cubic indium oxide, Na_{In}, charge -1, spin 1/2, on the In site with 6 O at a mean 2.18 Å, about C1 symmetry, nucleus: In with 6 O at 2.08 to 2.40 Å, 2.4 Å from the atom with the most spin by r2SCAN on HSE06 geometries (remark: this charge is never the stable one) -> quadrupolar coupling constant CQ of ¹¹⁵In 117 MHz, N↑ − N↓ in the atom's Voronoi cell -0.006 electrons